Calculated properties

We ran LAK with a full core hole on r2SCAN geometries on the mean spectrum of 8 random O atoms in amorphous InGaZnO4 (quenched, defect-free, sample ID 5, 1 eV broadening applied, energy calibrant: measured ZnO peak) (remark: such values missed their lab check; a learned potential made the glass) and found that its onset of the O K-edge absorption (where the cross-section reaches 0.25 Mb) is 532.10 eV, its centroid of the O K-edge absorption (over 528 to 548 eV) is 538.48 eV, its peak energy of the O K-edge absorption (1st of 2 peaks) is 534.5 eV and its peak energy of the O K-edge absorption (2nd of 2 peaks) is 538.1 eV. We ran HSE06-D3(BJ)//r2SCAN+rVV10 on the reaction BuPO3H2 → O2P(OH)Bu* + H* (by O-H scission; BuPO3H2 = butylphosphonic acid) on a-HfO2 slab with 6.7 surface OH per nm² (in-plane cell area 1.19 nm²) (remark: not checked against measurements; one patch of a glass that a learned potential made) and found that its reaction energy (from the separated reactants to the adsorbed products) is -2.43 eV. We ran LAK on r2SCAN geometries on an O atom (bonded to 2 In, 1 Ga and 1 Zn; 3.70 Å from the defect) at interstitial H (charge -1; as a hydroxyl; nearest metals Zn at 2.3 Å, In at 2.5 Å, Ga at 2.6 Å, In at 2.8 Å and In at 3.4 Å) in amorphous InGaZnO_x (In/Ga/Zn molar ratio 3/2/1) (remark: such values missed their lab check; a learned potential made the glass; it may ionize in a larger cell; metals trap two of the electrons, and in HSE06 such forms are almost never as stable as charge +1; the sign means little, as η is near 1) and found that its quadrupole coupling C_Q of ¹⁷O is -2.32 MHz. When the Se + Ir system (two neutral atoms in free space) (lowest-energy electronic state found) is calculated with scalar-relativistic r2SCAN, the highest occupied orbital energy (0.35 Å apart) is -3.48 eV, the highest occupied orbital energy (0.4 Å apart) is -4.04 eV, the highest occupied orbital energy (0.45 Å apart) is -4.69 eV, the highest occupied orbital energy (0.5 Å apart) is -4.49 eV, the highest occupied orbital energy (0.6 Å apart) is -4.39 eV and the highest occupied orbital energy (0.7 Å apart) is -4.55 eV.